Calculated properties

The reaction Hf(NMe2)4 → HfC8H24N4(H)* (in which the surface's O-H bond parts, with what it took from the surface in brackets; Hf(NMe2)4 = tetrakis(dimethylamido)hafnium) at a full inhibitor layer of benzenethiol (bound by PhSH + OH* → C6H5S* + H2O; 4.2 per nm²), less one molecule per cell, on a-HfO2 (6.7 OH/nm²) (1.19 nm² cell, gas at 10 Pa) was studied in transition-state theory on HSE06-D3(BJ)//r2SCAN+rVV10 (remark: not checked against measurements; an unconfirmed saddle; one patch of a glass that a learned potential made; with estimated vibrations), where its log k (base 10, k in s⁻¹) for the surface reaction from the adsorbed state at 250 °C equals 7.9.